Simulation summary

Calculations on Bi substituting for Pb in beta-PbO (in the growth limit that most favours this defect) with r2SCAN+rVV10 with HSE06 band edges (remark: further charges may be stable) yield a formation energy (EF = Eg/2) of -0.43 eV.
With DFT-r2SCAN, we obtain for the Fe–Si exchange defect in Fe4YSi2 (space group Pnnm, #58) (charge: 0) a close anti-site pair energy of 1.59 eV.